Measurements on ZrO2 (phase not stated) find an electron affinity of 2.5 eV. r2SCAN+rVV10 gives the (111) surface of cubic ZrO2 [Fm-3m] a semilocal electron affinity of 3.29 eV and a semilocal ionisation energy of 7.18 eV.